Simulation summary

With DFT-PBEsol, we obtain for BeMgCd2Te4 [P-42m] (-1.6% biaxial strain in the (001) plane) (remark: without LO-TO splitting) an ω_max(Γ) of 415 cm-1.
With PET-OMat-S+D3(BJ) (machine-learned potential), we obtain for BeZn4Se5 (beryllium zinc selenide) [I-4] a volume of 21.3 A^3/atom.
With PET-OMat-S (machine-learned potential), we obtain for Au3 Mn2 Nb3 Ti3 Zr1 [Cmm2] a shear sound speed (polycrystalline) of 2.009 km s⁻¹ and a Debye characteristic temperature from elastic data of 261.0 K.
Calculations on MnCo2Sn intermetallic [Fm-3m] (ε = +3% along [110], all other strain components zero) with hybrid DFT (HSE06) (remark: doubtful) yield a lowest Γ-point phonon frequency excluding acoustic modes (imaginary reported as negative) of 141.2 cm-1.
With hybrid DFT (HSE06), we obtain for Li2AgBiBr6 (lithium silver bismuth bromide) [R3] (+1% (0001) biaxial strain) a computed band-gap energy of 3.60 eV.
Calculations on La3Ni2Au intermetallic [P4/mmm] with HISS (remark: without LO-TO splitting) yield an ω_max(Γ) of 115 cm-1.
With hybrid DFT (HSE06), we obtain for Y3RuNi2 [P4/mmm] a B_0 of 95 GPa.
Calculations on Sr2CaLaIr intermetallic [P4/mmm] with DFT-PBEsol yield a computed band-gap energy of 0.00 eV.